DFT results

Si (Fd-3m) with Ga on 0.463% of the Si sites (2.3×10²⁰ cm⁻³), periodic array of neutral dopants, at the undoped r2SCAN lattice, site symmetry -43m / r2SCAN meta-GGA (remark: not checked against measurements) / mean nearest-neighbor distance of Ga 2.383 Å / displacement of Ga from the lattice site 0.00 Å / mean nearest-neighbor distance of the replaced atom in the undoped host 2.357 Å